First-principles data

According to vdW-DF2, the (110) face of RuPtNi3Al5 in P4mm, #99 (film thickness 4.2 Å) (remark: doubtful: it includes the strain energy of another functional's geometry) has a surface energy per unit area of 1.13 J/m^2.

According to LDA, the (001) surface of Ba2IrO4 in I4/mmm (19.8 Å film) (remark: doubtful: it includes the strain energy of another functional's geometry) has a surface energy per unit area of 0.61 J/m^2.

According to LDA, the (110) face of TaPd in P4/mmm, #123 (film thickness 9.8 Å) (remark: doubtful: it includes the strain energy of another functional's geometry) has a surface energy per unit area of 2.75 J/m^2.

At the r²SCAN level, the (100) face of Cu2AlTeSe2 in Cmc21, #36 (film thickness 5.9 Å) shows a surface energy per unit area of 0.35 J/m^2.

At the GGA-PBEsol level, the (100) surface of PtPd6Au2 in C2/m (16.7 Å film) shows a surface energy per unit area of 1.80 J/m^2.

According to EAM (force field), the (110) face of PdCuAl2 in Fm-3m, #225 (film thickness 12.7 Å) has a surface energy per unit area of 1.06 J/m^2.

At the PET-OMat-S (machine-learned potential) level, the (110) face of Mg5PdCu4 in P4/mmm, #123 (film thickness 4.4 Å) shows a surface energy per unit area of 0.92 J/m^2.

According to GGA-PBEsol, the (001) face of VB in Pnma, #62 (film thickness 6.4 Å) has a surface energy per unit area of 4.42 J/m^2.

According to GGA-PBEsol, the (110) face of BaZn2 in Imma, #74 (film thickness 8.4 Å) has a surface energy per unit area of 0.71 J/m^2.

According to r²SCAN, the (11-20) face of Ba4N2HBr in R-3m, #166 (film thickness 10.0 Å) has a surface energy per unit area of 0.53 J/m^2.

At the r²SCAN+SOC level, the (100) face of BaMg2AgSi in I4mm, #107 (film thickness 4.5 Å) shows a surface energy per unit area of 0.77 J/m^2.

At the BLYP+SOC level, the (001) face of Fe2Pt2Ni3 in I4/mmm, #139 (film thickness 12.4 Å) (remark: doubtful: it includes the strain energy of another functional's geometry) shows a surface energy per unit area of 1.88 J/m^2.

According to SevenNet-0 (machine-learned potential), the (10-11) face of SrMg2P2O8 in P-3, #147 (film thickness 3.9 Å) has a surface energy per unit area of 0.54 J/m^2.

According to WC, the (010) face of ordered Sn0.4Si0.2Ge0.4 in C2/m, #12 (film thickness 5.7 Å) (remark: doubtful: it includes the strain energy of another functional's geometry) has a surface energy per unit area of 0.67 J/m^2.

According to r²SCAN+SOC, the (100) face of PtAuCuIn in I-4m2, #119 (film thickness 8.0 Å) has a surface energy per unit area of 1.30 J/m^2.

According to SevenNet-l3i5 (machine-learned potential), the (100) face of LaNbPO in P4/nmm, #129 (film thickness 12.0 Å) has a surface energy per unit area of 1.07 J/m^2.